Computed values

According to r2SCAN+rVV10, triclinic Ag18Bi5IrSe18 (P1, no. 1) has a mean atomic volume of 23.3 Å3/atom. According to r2SCAN+rVV10, cubic Ti2NbPd (Fm-3m, no. 225) has a mean atomic volume of 15.8 Å3/atom. At the r2SCAN level, the orthorhombic ScNiCu(130) surface (Cmcm, no. 63) (non-spin-polarized) shows a surface energy of 1.51 J/m^2. According to r2SCAN, the orthorhombic Cu2GaTe3(130) surface (Imm2, no. 44) has a work function of 5.21 eV. According to r2SCAN+rVV10, the tetragonal MgIn2SnAs4(102) surface (I-42m, no. 121) has an IP of 5.18 eV. At the r2SCAN level, tetragonal Mn3Si (I4/mmm, no. 139) shows a net spin moment of 0.27 μB per atom. According to rev-vdW-DF2, monoclinic HfTa2Se6 (C2/m, no. 12) has a mass density of 8.25 g/cm³, an energy above the convex hull of competing phases of 31 meV per atom and an electronic DOS g(E_F) of 0.53 per eV per atom. According to r2SCAN, Ti3Zn2In2 (Cmmm) has a maximum magnetic moment on an individual atom of 1.03 Bohr magnetons, a μ_0M of 0.00 T, an absolute DOS spin polarization at E_F of 0.00 % and a ferromagnetic stabilization energy relative to the lowest competing magnetic order of -35 meV per magnetic atom. At the HSE06 level, hexagonal Zn2Ti3O8 (P6_3mc, no. 186) shows a formation energy of -2.66 eV/atom. At the r2SCAN level, the orthorhombic MoGe2(001) surface (Pnma, no. 62) shows a work function of 4.73 eV. According to r2SCAN, rhombohedral ZnBeS2 (R3m, no. 160) has a mass density of 3.39 g/cm³, an energy above the convex hull of competing phases of 51 meV per atom and an atomization energy per atom of 3.85 eV/atom. According to r2SCAN, the rock salt VN(100) surface has a surface energy of 0.98 J/m^2. At the r2SCAN level, WMn8Ni9Al18 (C2/m) shows a net spin moment of 0.66 μB per atom. At the r2SCAN level, Co10AlB3 (Fm-3m) shows an E_form of the lowest-energy stoichiometric antisite pair of 0.36 eV. At the r2SCAN level, the tetragonal AgBSe2(102) surface (I-42d, no. 122) shows a surface energy of 0.27 J/m^2. According to r2SCAN, averaged at 300 K, over all directions, monoclinic BiO2 (C2/c, no. 15) has a ⟨m_h*⟩ of 3.08 m_0. At the r2SCAN level, the rhombohedral CdGa4Bi4S(11-20) surface (R3m, no. 160) shows a surface energy of 0.37 J/m^2. At the PBEsol level, the (0001) surface of Ti3NbAl2C2 (P3m1) shows a surface energy of 2.13 J/m^2. According to PBE0, monoclinic NaBa17Ca9O27 (Cm, no. 8) has a mean atomic volume of 18.3 Å3/atom. At the HSE06 level, monoclinic Ge2Te3 (C2/c, no. 15) shows a calculated smallest direct band-gap energy E_g,dir of 1.44 eV and a calculated band gap with SOC of 1.19 eV. At the r2SCAN level, rhombohedral Np3Ni8Zn (R-3m, no. 166) shows a mass density of 11.96 g/cm³, an energy above the convex hull of competing phases of 27 meV per atom, an atomization energy per atom of 4.58 eV/atom and an electronic DOS g(E_F) of 0.70 per eV per atom. According to r2SCAN, the hexagonal Ti3Se3S(30-31) surface (P6_3/m, no. 176) has a surface energy of 0.71 J/m^2. According to B3LYP, monoclinic Pb7Ti16O46(CO2) (C2/m, no. 12) has a calculated E_gap of 2.55 eV. According to r2SCAN, orthorhombic LaGaOS2 (Pbcm, no. 57) has a mass density of 5.16 g/cm³, an energy above the convex hull of competing phases of 13 meV per atom and an atomization energy per atom of 5.26 eV/atom. According to r2SCAN, alpha-Sr2VO4 (I4/mmm) has a Wulff shape elongation of 1, an equilibrium crystal shape (ECS) flatness of 1.272, a ⟨γ⟩_Wulff of 0.94 J/m^2, a formation energy of a 5 nm nanoparticle of -2.942 eV/atom and an ECS sphericity of 0.91. According to r2SCAN, rhombohedral GdBiSe3 (R3m, no. 160) has a mean atomic volume of 30.1 Å3/atom. At the r2SCAN level, the (211) surface of V5Si3 (I4/mcm) shows a surface energy of 2.61 J/m^2. At the r2SCAN+rVV10 level, trigonal Mg4CdSe5 (P3m1, no. 156) shows a calculated smallest direct band-gap energy E_g,dir of 2.16 eV. At the r2SCAN+rVV10 level, monoclinic Sc6Sb5Te (C2/m, no. 12) shows a Wulff shape elongation of 1, an equilibrium crystal shape (ECS) flatness of 1.001, a ⟨γ⟩_Wulff of 0.70 J/m^2, a formation energy of a 5 nm nanoparticle of -1.026 eV/atom and an ECS sphericity of 0.81. At the HSEsol level, triclinic ScIn3Al8Sb12 (P1, no. 1) shows a net spin moment of 0.00 μB per atom. At the r2SCAN level, the orthorhombic Hf5Zr3N2(310) surface (Ibam, no. 72) shows a surface energy of 1.81 J/m^2. At the the study of adsorption in HSE06+D4 (starting from r2SCAN's structures) level, the (111) surface of Mg4Rh7As6 (Im-3m) (remark: on one of two sides that nearly tie) shows an adsorption energy of hydrogen from HSE06 with the D4 dispersion correction of -0.58 eV, an E_ads of CO (HSE06+D4) of -1.65 eV and a hydrogen adsorption energy minus CO adsorption energy from HSE06 with the D4 dispersion correction of 1.07 eV.